DFT results

Crystal; System; Method; Remark; Result
the aqueous cleavage of the B-N bond of B(NH2)(OH)-NHB(NH2)2 (a cluster model of boron nitride) by OH⁻; 3 further explicit waters, etchant at 1 mol/L, associative path; DLPNO-CCSD(T)/CBS//B3LYP-D4 plus ωB97M-V/SMD solvation; this method missed its lab check; Gibbs free energy of the product complex relative to the separated reactants at 25 °C -10.5 kJ mol⁻¹
Ti(NH3)Cl2(a) → Ti(NH3)Cl(a) + Cl(a) on TiN(100)-N/Ti; -; harmonic transition-state theory on RPBE//rev-vdW-DF2; -; "log10 of the rate constant of the forward reaction in s⁻¹ at 200 °C 2.5; log10 of the rate constant of the forward reaction in s⁻¹ at 300 °C 4.5; log10 of the rate constant of the forward reaction in s⁻¹ at 400 °C 5.9"